Computed values

DFT (r2SCAN) run on MnCoAs (manganese cobalt arsenide) (Pnma, No. 62), (100) face, a different cut finished: surface energy per unit area = 1.3 J m⁻²
the RPA on a second structure type (on r2SCAN's orbitals) run on wurtzite lanthanum mononitride finished: relative energy of the rocksalt phase in the random-phase approximation = -57 meV per atom